Computed values

compound	space group	system	functional	remark	result
Ga₇AlAs₈	F4̄3m, no. 216	Au substituting for Ga (AuGa), chemically ordered alloy, 4a site, 4 As neighbors, mean bond length 2.46 Å	r²SCAN with HSE06 band edges	a further charge may be stable	highest stable charge state 0.00 e; lowest thermodynamically stable charge state -2 e
protolysis reaction HfCl₄(g) + (CH₃)₃CNH₂(g) → Hf((CH₃)₃CNH)Cl₃(g) + HCl(g)	-	-	transition-state theory with Eckart tunneling on ωB97M-V//ωB97X-D3(BJ)	this method missed its lab check on rates	log10(k∞/k_coll) at 100 °C -12.6; log10(k∞/k_coll) at 200 °C -11.1; log10(k∞/k_coll) at 300 °C -10.1; log10(k∞/k_coll) at 400 °C -9.4